Computed values

Compound; Method; Result
oxygen on a monolayer of Mo on Pt(111) at +3% strain; r2SCAN (VASP, free layers: 2, k points: 12, layers: 4); "oxygen adsorption energy (θ = 1/4 ML) -4.65 eV; O–surface stretching frequency at 1/4 ML 507 1/cm"
oxygen on a monolayer of Ru on Re on Tc(0001) at +2.2% strain; r2SCAN (our DFT code, free layers: 2, k points: 12, layers: 4); oxygen adsorption energy (θ = 1/4 ML) -3.22 eV
oxygen on a monolayer of Re on Ir(111) at +2% strain; HSE06 (our DFT code, free layers: 2, k points: 12, layers: 4, vacuum ang: 20); "oxygen adsorption energy (θ = 1/4 ML) -3.68 eV; work function change at 1/4 ML -0.07 eV"
O/Tc(0001) system at an applied strain of +1%; r2SCAN (VASP, free layers: 3, k points: 12, layers: 7); "oxygen adsorption energy (θ = 1/4 ML) -3.92 eV; E_ads(O) from 1/4 to 1/2 ML -3.63 eV"
O/Ag(111) system at an applied strain of +3%; the mean of r2SCAN and BEEF-vdW; "oxygen adsorption energy (θ = 1/4 ML) -0.50 eV; E_ads(O) from 1/4 to 1/2 ML 0.46 eV; E_ads(O) from 1/2 to 1 ML 1.46 eV; work function change at 1/4 ML 1.15 eV; O–surface stretching frequency at 1/4 ML 327 1/cm; energy of surface–subsurface layer interchange in the presence of chemisorbed O 0.00 eV per atom"
oxygen adlayer on an Ir(111) slab at +1% strain with the second metal layer replaced by Ru; the mean of r2SCAN and BEEF-vdW; "oxygen adsorption energy (θ = 1/4 ML) -1.54 eV; E_ads(O) from 1/4 to 1/2 ML -0.97 eV; E_ads(O) from 1/2 to 1 ML -0.13 eV; work function change at 1/4 ML 0.09 eV; O–surface stretching frequency at 1/4 ML 491 1/cm; energy of surface–subsurface layer interchange in the presence of chemisorbed O -0.19 eV per atom"
O adsorbed on monolayer Mo on Rh/Ir(111) under +0.8% strain; HSE06 (our DFT code, free layers: 2, k points: 12, layers: 4); "oxygen adsorption energy (θ = 1/4 ML) -4.44 eV; work function change at 1/4 ML -0.28 eV"
oxygen on a monolayer of Pd on Tc(0001); the mean of r2SCAN and BEEF-vdW; "oxygen adsorption energy (θ = 1/4 ML) -0.84 eV; E_ads(O) from 1/4 to 1/2 ML 0.1 eV; E_ads(O) from 1/2 to 1 ML 1.26 eV; energy of surface–subsurface layer interchange in the presence of chemisorbed O -0.62 eV per atom"